compound; space group; theory; result
Li6TlSbO6; R-3m; r2SCAN meta-GGA; "mass per unit volume 5.40 g cm⁻³; energy relative to competing phases 2 meV per atom; cohesive energy Ec 4.11 eV/atom"
GdOBr; P4/nmm, no. 129; r2SCAN+rVV10; "mass per unit volume 6.89 g cm⁻³; energy relative to competing phases -133 meV per atom; cohesive energy Ec 6.09 eV/atom"
ZrBr; R-3m, no. 166; r2SCAN+rVV10; "mass per unit volume 5.65 g cm⁻³; energy relative to competing phases -55 meV per atom; total density of states (TDOS) at EF 0.16 per eV per atom"
KGeBr3; R3c, no. 161; r2SCAN+rVV10; "mass per unit volume 3.45 g cm⁻³; energy relative to competing phases 23 meV per atom; cohesive energy Ec 3.02 eV/atom"